Calculated properties

Ba2SrPd2 (space group Immm, orthorhombic) by r2SCAN → colour parameter L* 70, colour parameter a* 3, b* value -3, C* 4
Y2Ni3CuGe4 (space group P-4m2, tetragonal) by r2SCAN → colour parameter L* 71, colour parameter a* 6, b* value 2, C* 6
BaRhPt2In4 (space group R-3m, rhombohedral) by r2SCAN → colour parameter L* 76, colour parameter a* 3, b* value 13, C* 13
ZrAsS (space group Immm) by r2SCAN → colour parameter L* 74, colour parameter a* -1, b* value 4, C* 4
NbAuGa (space group P21/m) by r2SCAN → colour parameter L* 78, colour parameter a* -1, b* value 2, C* 2
ThMoB4 (space group Cmmm, orthorhombic) by r2SCAN → colour parameter L* 72, colour parameter a* 1, b* value 1, C* 2
Pt2Te2Se (space group R-3m, rhombohedral) by r2SCAN+rVV10 → colour parameter L* 82, colour parameter a* 2, b* value 6, C* 6
Sc6Pd5Cu (space group Immm, orthorhombic) by r2SCAN → colour parameter L* 71, colour parameter a* 11, b* value 25, C* 27
ScIr5P (space group P4/mmm) by r2SCAN → colour parameter L* 77, colour parameter a* 0.00, b* value 0.00, C* 0.00
Ca5Bi3O (space group I4/mcm) by r2SCAN+rVV10 → colour parameter L* 62, colour parameter a* 7, b* value -13, C* 15
Ti4Mo3Pt (space group Pmmm) by r2SCAN → colour parameter L* 80, colour parameter a* 1, b* value 4, C* 4
La2Zn5Ge (space group Cmcm, orthorhombic) by r2SCAN → colour parameter L* 79, colour parameter a* 0.00, b* value 0.00, C* 0.00
La2Mg6Zn3 (space group P-62m, hexagonal) by r2SCAN → colour parameter L* 85, colour parameter a* -3, b* value 7, C* 8
CaSc5S6 (space group C2/m, monoclinic) by r2SCAN → colour parameter L* 78, colour parameter a* 0.00, b* value 73, C* 73
CrMnPd4Ga2 (space group P4/mmm, tetragonal) by r2SCAN → colour parameter L* 80, colour parameter a* -3, b* value 6, C* 7
FeGa (space group R-3m, rhombohedral) by r2SCAN → colour parameter L* 82, colour parameter a* 0.00, b* value 7, C* 7
ThPdIn (space group P-62m, hexagonal) by r2SCAN → colour parameter L* 80, colour parameter a* 0.00, b* value 5, C* 5
La2Ni3IrSb4 (space group P-4m2, tetragonal) by r2SCAN → colour parameter L* 75, colour parameter a* 0.00, b* value 5, C* 5
SrAu5Ga (space group I-4m2, tetragonal) by r2SCAN → colour parameter L* 86, colour parameter a* -5, b* value 10, C* 11
Sc4WRu5 (space group P4/mmm, tetragonal) by r2SCAN → colour parameter L* 76, colour parameter a* 4, b* value 3, C* 5
Sc3ZrCo2 (space group Pmc21, orthorhombic) by r2SCAN → colour parameter L* 77, colour parameter a* 1, b* value -2, C* 2
YCoRuB2 (space group I-4m2, tetragonal) by r2SCAN → colour parameter L* 71, colour parameter a* -1, b* value 4, C* 4
Y6C2O2N (space group C2/m, monoclinic) by r2SCAN → colour parameter L* 60, colour parameter a* -2, b* value 6, C* 7
BaAg4In (space group F-43m, cubic) by r2SCAN → colour parameter L* 87, colour parameter a* -5, b* value 6, C* 8